At the PBEsol level, the Ag-Cu compound Ag2Cu5 [R-3m] shows a lowest optical phonon at the zone centre (negative if imaginary) of 41.05 cm⁻¹. At the PET-OMat-S (machine-learned potential) level, GaAl2BN4 [P2/m] shows a lowest optical phonon at the zone centre (negative if imaginary) of -526.9 cm⁻¹. According to SevenNet-0 (machine-learned potential), the Mn-Co-Cd compound Mn2CoCd [F-43m] (remark: not the ground state) has a lowest optical phonon at the zone centre (negative if imaginary) of 114.5 cm⁻¹. According to PET-OMat-S (machine-learned potential), Co6InSb (cobalt indium antimonide) [P4/mmm] has a lowest optical phonon at the zone centre (negative if imaginary) of 74.97 cm⁻¹. According to SevenNet-l3i5 (machine-learned potential), Sr3Ni2O5 [Cmmm] (remark: doubtful: it relaxed to a cell whose proportions differ from the given one's by over 8%) has a lowest optical phonon at the zone centre (negative if imaginary) of -49.80 cm⁻¹. At the MACE-MPA-0 (machine-learned potential) level, the Co-Ir-Ni compound Co2IrNi [P4/mmm] shows a lowest optical phonon at the zone centre (negative if imaginary) of 132.7 cm⁻¹. At the SevenNet-0 (machine-learned potential) level, the Mn-Nb compound Mn2Nb5 [I4/mmm] shows a lowest optical phonon at the zone centre (negative if imaginary) of 49.97 cm⁻¹. According to PET-OMat-S (machine-learned potential), the Ta-Mn-Al compound Ta2Mn3Al [Cmmm] has a lowest optical phonon at the zone centre (negative if imaginary) of 104.4 cm⁻¹. At the PET-OMat-S (machine-learned potential) level, the Pt-Cu-Zn compound Pt3CuZn4 [Cmcm] shows a lowest optical phonon at the zone centre (negative if imaginary) of 52.61 cm⁻¹. According to r2SCAN, ordered Si0.5Ge0.25Sn0.25 [Pmm2] (under biaxial strain of +4.5% in the (001) plane) has a lowest optical phonon at the zone centre (negative if imaginary) of 88.57 cm⁻¹. At the SevenNet-0 (machine-learned potential) level, RbLiPtF6 (rubidium lithium platinum fluoride) [P312] shows a lowest optical phonon at the zone centre (negative if imaginary) of 59.55 cm⁻¹. According to PET-MAD-S 1.6 (machine-learned potential), RbGeCl3 [Pmn2_1] has a lowest optical phonon at the zone centre (negative if imaginary) of -114.1 cm⁻¹.